Calculated properties

Calculations on the recoil ejection of SiF from the surface of chlorine-terminated silicon (111) surface (one Cl per topmost atom) after replacing 5.2 chlorine atoms per square nanometer with fluorine (center-of-mass impulse on SiF along the outward normal, with its Si atom 2.06 Å below the highest atom and 3 Si-Si bonds to the substrate, cell area 1.15 nm², T = 0 K) with r²SCAN molecular dynamics (remark: not checked against measurements) yield a residual outward E_trans of escaped SiF (est., E_recoil = 7.684 eV) of 0.36 eV and a residual outward E_trans of escaped SiF (est., E_recoil = 8.885 eV) of 1.73 eV.